DFT results

According to derived from HSE06, and from the study of self-trapping (r²SCAN, with the carrier's self-interaction removed), with any spin-orbit correction, Ti<sub>3</sub>GeO<sub>8</sub> (#65) has a computed band gap (including any spin-orbit correction) minus the self-trapped hole level depth of 2.49 eV.
According to r²SCAN+rVV10, the (20-1) surface of Co4Pt (P21/m) has a vacuum work function of 4.9 eV.